DFT results

HSE06 at r²SCAN's lattice predicts that an O self-interstitial neighboring a H interstitial defect (O$_{i}$–H$_{i}$) in orthorhombic HfO$_{2}$ (space group Pca2$_{1}$) (q = -3, point group C1) has a bond length H-Hf (the shortest at the defect, 96-site cell, one k-point) of 1.917 Å and a mean distance from O to 3 Hf neighbours (for the defect's O, 96-site cell, one k-point) of 2.059 Å.